Calculated properties

According to LAK on r2SCAN geometries, an O atom (bonded to 3 In at 2.02 to 2.12 Å) in InGaZnO$_4$ (amorphous, low density, 4.75 g/cm³) (no defects, quench #4) (remark: such values missed their lab check; a learned potential made the glass) has a ¹⁷O quadrupolar coupling constant C_Q of 5.39 MHz.